subsurface interstitial N under the Mo/Si-terminated tetragonal MoSi2(110) surface (the most weakly bound atom of an adsorbed layer of 9.3 N atoms/nm² (5 per cell), with the others left on the surface, most stable site up to 2.15 Å deep) was studied in RPBE on rescaled rev-vdW-DF2 geometries (remark: the same calculation in rev-vdW-DF2 missed its lab check on pure metals; the layer reconstructs the surface, and other reconstructions may be lower; a whole plane shifted sideways, so it may depend on the slab's size; reference state: metastable, as a structure with another adatom moved lies lower), where its energy relative to the N adatom equals -0.60 eV.